First-principles data

At the BEEF-vdW on rescaled rev-vdW-DF2 geometries level, O adsorbed on Al-terminated NiAl(100) (most favorable site, 1.5 O atoms nm⁻²) (remark: the same calculation in rev-vdW-DF2 missed its lab check on pure metals; the clean slab may be magnetic) shows an adsorption energy (O taken from gaseous H2O minus H2, negative if exothermic) of -1.89 eV.
According to RPBE//rev-vdW-DF2, COOH/Ru(0001) precovered with dmbd at a density of 1.3 nm⁻² (1.59 nm² cell, dmbd: 2,3-dimethylbutadiene) (remark: the same calculation in rev-vdW-DF2 missed its lab check on clean surfaces; the clean surface's cell may differ in width) has a change in adsorption energy from the clean surface (positive if weaker) of -0.02 eV.
According to HSE06 on r²SCAN geometries, a Ga atom (neighbours O at 1.81, 1.84, 1.84 and 1.88 Å; nearest metal Ga at 3.10 Å; 4.6 Å from the defect) at an O vacancy holding one H (charge 0; as H on metal; the missing O was bonded to 3 Ga; nearest metals Ga at 1.7 Å, Ga at 2.5 Å, Ga at 2.7 Å, Ga at 3.2 Å and Ga at 3.7 Å) in non-crystalline Ga2O3 (remark: not checked against measurements; a learned potential made the glass; this method's Ga and In couplings were 30 to 70% too small in two measured radicals; the isotropic part lacks core polarization; this form is never the stable one in HSE06) has an isotropic ⁶⁹Ga hyperfine coupling of 60.6 MHz, a principal ⁶⁹Ga hyperfine value (smallest in size) of 57.8 MHz, a principal ⁶⁹Ga hyperfine value (middle in size) of 58.5 MHz and a principal ⁶⁹Ga hyperfine value (largest in size) of 65.4 MHz.
According to HISS, near-interfacial N_i defect in an a-HfO2/a-InGaZn4O7 stack (0.6 Å into the amorphous HfO2 from interface 2, bonded to 3 O at charge +5, bonded to 1 Hf + 1 In + 1 O + 1 Zn at charge -1, Fermi level at the VBM of amorphous InGaZn4O7, against N2 molecules) (remark: one site in one model; includes a wider rearrangement of the stack; not checked against measurements) has a formation energy (charge +1) of 0.93 eV and a formation energy (charge 0) of 3.80 eV.
At the r²SCAN+rVV10 level, a surface Si atom (bonded to 3 Si, and to Cl and Mo of the adsorbate; 0.4 Å below the adsorbate-free surface's top heavy atom) beside reacted MoCl5 (split into Cl3Mo (on Si) and 2 × Cl (on Si)) on clean (100) surface of silicon with p(2×2) ordering of buckled dimers (adsorbed at a surface density of 0.85 × 10¹⁴ per cm²) (remark: other products may be lower) shows a shortest bond length Si-Si of 2.31 Å, a longest bond length Si-Si of 2.51 Å, a bond length Si-Cl (to the adsorbate) of 2.25 Å and a bond length Si-Mo (to the adsorbate) of 2.51 Å.
According to HISS, interstitial H near the interface of nitrided SiO2 on 4H-SiC(11-20) (d = 1.4 Å from interface 1 into a-SiO2, bonding: 1 N (q = +1), 1 Si (q = -1)) (remark: one site in one model; one charge is only metastable; the H stays a proton, with its electrons on the stack's own atoms; its depth differs with its charge; the same calculation in HSE06 missed its lab check) has a transition level above valence band of 4H-SiC (+1/0) of 3.87 eV.
At the r²SCAN ΔSCF on r²SCAN+rVV10 geometries level, a surface Cu atom (bonded to H and 9 Cu; 0.1 Å above the adsorbate-free surface's top heavy atom; one of 3 alike) beside the adsorbed product of the step Et* → CH2=CH2* + H* (earlier: Et is adsorbed alone) on uncovered (111) face of copper (adsorbed at a surface density of 1.14 × 10¹⁴ per cm²) (remark: the product may have lower forms) shows a core-level Cu 2p3/2 binding energy (from the Fermi level, calibrated to one measured line) of 932.70 eV, a core-level Cu 2p3/2 binding-energy shift (relative to the substrate's own line) of -0.11 eV, an initial-state part of the Cu 2p3/2 shift (relative to the substrate's own line) of -0.13 eV and a final-state (screening) part of the Cu 2p3/2 shift (relative to the substrate's own line) of 0.02 eV.
According to HSE06 ΔSCF, an O atom (bonded to 1 Si at 1.63 Å and 2 In at 2.19 to 2.44 Å; 3.4 Å from the defect's centre; 1.8 Å into the amorphous InGaZnO4 from the interface) at an O vacancy with added N (charge -1; 1.3 Å into the amorphous InGaZnO4 from the interface) in a stack of amorphous SiO2 film on amorphous InGaZnO4 (remark: atoms' shifts narrowly missed their lab check; one small model of the interface) has a core-level O 1s binding-energy shift (relative to the same atom without the defect) of -0.57 eV.
At the HSE06-D3(BJ)//r²SCAN+rVV10 level, the reaction N-H* + N-Ti(NMe2)3* → (N)2Ti(NMe2)2* + HNMe2 (later ligand exchange; following N-H* + Ti(NMe2)4 → N-Ti(NMe2)3* + HNMe2; the grafted Ti is bonded to one NH of the surface) on β-Si3N4(0001) functionalized with 6.0 NH2 and 6.0 NH per square nanometer (simulation box cross-sectional area: 1.50 nm2) shows a calculated gap of the thin slab with its surface states (before the step) of 3.93 eV, a highest occupied level of the slab (before the step, relative to vacuum) of -4.82 eV, a lowest unoccupied level of the slab (before the step, relative to vacuum) of -0.89 eV and a calculated gap of the thin slab with its surface states (at the transition state) of 3.60 eV.
At the DFT-r2SCAN level, an O atom (bonded to 3 In and 1 Zn; 3.88 Å from the defect) at an O vacancy (charge +2; the missing O was bonded to 1 Ga and 2 Zn; nearest metals Zn at 2.2 Å, Ga at 2.7 Å, Zn at 2.8 Å, Zn at 3.0 Å and Ga at 3.5 Å) in non-crystalline InGaZnO4 formed by cooling at 3 kelvin per picosecond (remark: such values missed their lab check; a learned potential made the glass; includes a lasting rearrangement of the glass; the sign means little, as η is near 1) shows a quadrupole coupling C_Q of ¹⁷O of 1.65 MHz and a field-gradient asymmetry η of 0.98.
At the B3LYP-D4/C-PCM with no outer waters level, aqueous [Pt(C2H8N2)(OH)4] (octahedral, singlet, ligand bound by 2 amine N; ligand, in any protonation state: ethylenediamine) shows a highest harmonic wavenumber of 3773 cm-1.
At the rev-vdW-DF2 with HSE06 band edges level, Pd in an interstitial position in Al7BN8 in Cm, No. 8 (ordered structure, atoms exchanged with the bulk elements) (remark: a lower state may be missing; not checked against measurements) shows a formation energy with Fermi level in mid gap of 3.40 eV and a most stable charge with Fermi level in mid gap of 0.00 e.
At the HSE06 ΔSCF on r²SCAN+rVV10 geometries level, an Al atom (bonded to 3 C, and to O of the surface) of intact adsorbed AlEt3 on hydroxylated monoclinic ZrO2(-111) surface (4.5 bridging OH/nm²) (adsorbed at a surface density of 0.75 × 10¹⁴ per cm²) (remark: its lab check passed, but had no case like this; its calibration, in a metal, may not carry over; a bond of the surface opens) shows a core-level Al 2p3/2 binding energy (from the vacuum level of the adsorbate-free surface, calibrated to one measured line) of 76.59 eV.
According to HSE06 on r²SCAN geometries, an In atom (with a share of the trapped electrons; neighbours O at 2.10, 2.13, 2.17 and 2.18 Å; nearest metal In at 2.91 Å; 2.94 Å from the defect) at interstitial H (charge -1; as a hydroxyl; nearest metals Zn at 2.5 Å, Zn at 2.6 Å, Zn at 2.7 Å, Zn at 2.8 Å and Zn at 2.9 Å) in a-InZnO (In:Zn = 1:2) (remark: such values missed their lab check, which had only other elements; a learned potential made the glass; it may ionize in a larger cell; metals trap two of the electrons, and in HSE06 such forms are almost never as stable as charge +1; includes a lasting rearrangement of the glass; the sign means little, as η is near 1) has a quadrupole coupling C_Q of ¹¹⁵In of 111 MHz and a field-gradient asymmetry η of 0.82.
According to DFT-r2SCAN, Hf on Al's site next to a vacancy of O in α-Al2O3 in R-3c (charge -3) (remark: such values missed their lab check) has an initial-state O 1s binding-energy shift from the perfect crystal (one atom 2.3 Å from the defect's centre) of -1.87 eV, an initial-state O 1s binding-energy shift from the perfect crystal (one atom 2.4 Å from the defect's centre, the lower in value of 2 sorts there) of -2.12 eV, an initial-state O 1s binding-energy shift from the perfect crystal (one atom 2.4 Å from the defect's centre, the higher in value of 2 sorts there) of -1.89 eV, an initial-state O 1s binding-energy shift from the perfect crystal (one atom 2.5 Å from the defect's centre) of -1.67 eV, an initial-state O 1s binding-energy shift from the perfect crystal (one atom 3.0 Å from the defect's centre) of -1.68 eV and an initial-state O 1s binding-energy shift from the perfect crystal (one atom 3.1 Å from the defect's centre) of -1.63 eV.
According to rev-vdW-DF2, an adsorbed I atom on the Al-terminated Al3Ti(110) surface precovered with 10.7 C atoms/nm² (slab area 1.4 × 10⁻¹⁴ cm² per cell) (remark: the surface itself rearranges; the layer rearranges into a lower form than its reference; the layer has a lower arrangement that the search missed; may include a further rebuilding of the surface) has a work function change on adsorption of -0.01 eV and a highest harmonic wavenumber of the adsorbate of 118 cm-1.
According to HISS, C on Si's site with added H near the interface of HfO2 on Si(001) (3.2 Å into the Si from interface 1, the upper (001) face of Si against HfO2) (remark: one site in one model; shallow levels aren't counted; the passivant doesn't stay bonded at the defect; its depth differs with its charge) has a stable charge with the Fermi level at the VBM of Si of 1 e and a stable charge with the Fermi level at the CBM of Si of -1 e.
At the HSE06 on r²SCAN geometries level, a Ga atom (bonded to 4 O; 3.93 Å from the defect) at interstitial H (charge -1; as a hydroxyl; nearest metals Ga at 2.4 Å, Ga at 2.5 Å, Ga at 2.5 Å, Ga at 2.7 Å and Ga at 2.9 Å) in a-GaZnO (Ga:Zn = 5:1) (remark: such values missed their lab check; a learned potential made the glass; metals trap two of the electrons; includes a lasting rearrangement of the glass) shows a quadrupole coupling C_Q of ⁷¹Ga of -10.9 MHz.
At the PBEsol on HSE06 geometries level, F on the C site neighboring Mg on the Si site in 4H-SiC (4H polytype, charge 0, spin 1/2, on the hexagonal site of C and the quasi-cubic site of Si, about C1 symmetry, nucleus: Si with 4 C at 1.86 to 1.89 Å, 2.93 Å from the atom with the most spin) (remark: this charge is never the stable one) shows a net spin on the atom (in its Voronoi cell) of 0.019 electrons.
At the ωB97M-V//r²SCAN+rVV10 level, the etch step *HfBr + HBr(g) → *HfBr-Br + H (on 1 O), where Br is shared with Hf (HBr splitting its H-Br bond; once the site has reacted with 1 HBr) on clean m-HfO2(-111) (periodic surface cell, 1.31 nm² in area) (remark: not checked against measurements; the product isn't quite the equation's; the saddle may be that of another motion) shows a reverse barrier (from an intermediate) of 0.68 eV.
At the transition-state theory on r²SCAN+rVV10 level, the reaction AlCl3(g) → AlCl2* + Cl* (dissociative adsorption; AlCl2 goes to the N rest atom and Cl to the Al adatom) at an adatom and the nearest rest atom (bare Al and bare N) on clean (000-1) face of AlN in the (2×2) aluminum-adatom phase (simulation box cross-sectional area: 1.00 nm2) (remark: this method missed its lab check on barriers) shows a log10 of the rate constant of crossing the barrier in s⁻¹ (from the adsorbed state, 1100 °C) of 11.3, a log10 of the rate constant of crossing the barrier in s⁻¹ (from the adsorbed state, 1350 °C) of 11.6 and a log10 of the rate constant of crossing the barrier in s⁻¹ (from the adsorbed state, 1600 °C) of 11.8.
According to RPBE on r²SCAN geometries, interstitial Ca (Ca_i) diffusion in Ta5N6 (tantalum nitride) in P63/mcm, No. 193 (remark: not checked against measurements; a lower path may be missing; may be a little too low, as the path may rely on the cell's periodic images) has a migration barrier (along [001]) of 7.53 eV and a solution energy at the highest saddle (against bulk Ca) of 8.08 eV.
At the ωB97X-D3(BJ) level, the transition state of the gas-phase abstraction Cu(P(CH3)3)(acac) + O → Cu(CH3C(O)CHC(CH2)O)(P(CH3)3) + OH (triplet path; acac: acetylacetonate) shows a C-H distance (breaking bond) of 1.32 Å, a C-H Mayer bond order (breaking bond) of 0.55, a O-H distance (forming bond) of 1.24 Å and a O-H Mayer bond order (forming bond) of 0.44.
According to DFT-HSE06, nitrogen on the oxygen site near the interface of a-Al2O3 on a-InGaZnO4 (distance to interface 2 = 0.6 Å, in a-InGaZnO4, nearest neighbors 1 × Al, 1 × Ga, 1 × In) (remark: one site in one model; a metastable level; the glass itself may hold the carrier; includes a wider rearrangement of the stack; not converged with the cell's size; an unsure charge correction; this method missed its lab check) has a transition level above valence band of amorphous Al2O3 (+2/+1) of 0.65 eV and a transition level below conduction band of amorphous Al2O3 (+2/+1) of 4.79 eV.
According to transition-state theory on RPBE//r²SCAN+rVV10, the etch step CF3I(g) → CF3 (on 1 O and 2 Sr) + I (on 2 Sr), with the surface's Ti-O, Sr-O and Sr-O parted (CF3I breaking its C-I bond) on tetragonal SrTiO3(001) exposing a bare SrO surface plane (periodic surface cell, 1.21 nm² in area) (remark: not checked against measurements) has a log10 of the rate of crossing the barrier in s⁻¹ (from the gas at 1 Torr, per free site, 250 °C) of -12.3, a log10 of the rate of crossing the barrier in s⁻¹ (from the gas at 1 Torr, per free site, 600 °C) of -6.5, a log10 of the rate constant of crossing the barrier in s⁻¹ (from the adsorbed state, 25 °C) of -19.5, a log10 of the rate constant of crossing the barrier in s⁻¹ (from the adsorbed state, 250 °C) of -5.6 and a log10 of the rate constant of crossing the barrier in s⁻¹ (from the adsorbed state, 600 °C) of 1.8.
At the DD-PBE0 on HSE06 geometries level, Y on the Ge site in rutile GeO2 (charge 0, spin 1/2, about Cs symmetry, nucleus: Ge with 6 O at 1.88 to 1.91 Å, 4.28 Å from the atom with the most spin, mean of 2 alike) shows a quadrupole coupling eQVzz/h of ⁷³Ge of 16.3 MHz and a net spin on the atom (in its Voronoi cell) of 0.000 electrons.
At the HSE06 ΔSCF on r²SCAN+rVV10 geometries level, a surface O atom (bonded to 2 Ta, and to Ti of the adsorbate; 2.6 Å below the adsorbate-free surface's top heavy atom) beside the adsorbed product of the step O-Ti(OiPr)3* + H2O → O-Ti(OH)(OiPr)2* + iPrOH (earlier: Ti(OiPr)4 binds at O-H and loses OiPr as iPrOH) on amorphous Ta2O5 with 4.7 OH per nm² (coverage 0.79 per nm²) (remark: its lab check passed, but had no case like this; one small patch, and a learned potential made the glass; the surface is metastable, as it has a lower form; the product may have lower forms) shows a core-level O 1s binding energy (from the vacuum level of the adsorbate-free surface, calibrated to one measured line) of 535.58 eV and a core-level O 1s binding-energy shift (relative to the substrate's own line) of 0.26 eV.
According to HSE06+D3(BJ), Mo on Si's site near the interface of amorphous SiO2 on monolayer MoS2 (6.9 Å into the amorphous SiO2 from interface 2, at a site bonded to 4 O) (remark: one site in one model; this method missed its lab check) has an isotropic Mo-95 hyperfine coupling of the atom with the most spin (charge state +1) of -104.0 MHz.
At the LAK ΔSCF on r²SCAN geometries level, a Ga atom (neighbours O at 1.92, 1.95, 1.99 and 2.00 Å; H at 1.63 Å; nearest metal In at 3.23 Å; 1.63 Å from the defect) at interstitial H (charge -1; as H on metal; nearest metals Ga at 1.6 Å, In at 2.9 Å, In at 3.1 Å, Zn at 3.2 Å and In at 3.3 Å) in amorphous multicomponent oxide with In, Ga and Zn cations in a mole ratio of 10:1:1 (remark: not checked against measurements; a learned potential made the glass; the structure isn't a minimum in HSE06; usually not the lowest form at this charge; without the cell's charged background, about 0.2 eV higher per unit of positive charge) shows a core-level Ga 2p binding-energy shift (relative to its element's mean in the defect-free film) of -0.18 eV.
According to DFT-PBEsol, the O-doped Σ13 (510)[001] symmetric tilt grain boundary of bcc W (segregant areal density 1.3 nm^-2) (remark: the same calculation in r2SCAN missed its lab check) has a segregation energy from its most stable site in bulk W (negative if bound) (most stable site) of -3.21 eV.
According to LAK ΔSCF on r²SCAN geometries, the nearest metal to an H on metal at an O vacancy holding two H (charge 0) in a-InZnO (In:Zn = 1:1) (remark: not checked against measurements; a learned potential made the glass; some sites aren't minima in HSE06; some sites include a lasting rearrangement of the glass) has a core-level In 3d binding-energy shift (relative to its element's mean in the defect-free film, mean over 8 sites where that is In) of 0.00 eV, a core-level In 3d binding-energy shift (relative to its element's mean in the defect-free film, lowest of 8 sites where that is In) of -0.18 eV, a core-level In 3d binding-energy shift (relative to its element's mean in the defect-free film, highest of 8 sites where that is In) of 0.17 eV, a scatter (1σ) of the core-level In 3d binding-energy shift (over 8 sites where that is In) of 0.12 eV, a core-level Zn 2p binding-energy shift (relative to its element's mean in the defect-free film, mean over 5 sites where that is Zn) of 0.09 eV and a core-level Zn 2p binding-energy shift (relative to its element's mean in the defect-free film, lowest of 5 sites where that is Zn) of -0.27 eV.
According to DFT-r2SCAN, an O atom (bonded to 1 In and 2 Ga; to 1 In, 2 Ga and 1 Zn without the defect; 3.01 Å from the defect) at interstitial H (charge +1; as a hydroxyl; nearest metals Ga at 2.4 Å, Ga at 2.6 Å, In at 2.7 Å, Ga at 2.8 Å and Ga at 3.0 Å) in amorphous multicomponent oxide with In, Ga and Zn cations in a mole ratio of 2:3:1 (remark: not checked against measurements; a learned potential made the glass; without the cell's charged background, about 0.2 eV higher per unit of positive charge; with the core hole its sign may differ) has an initial-state O 1s binding-energy shift (relative to its element's mean in the defect-free film) of 0.13 eV and an initial-state O 1s binding-energy shift (relative to the same atom without the defect) of -0.28 eV.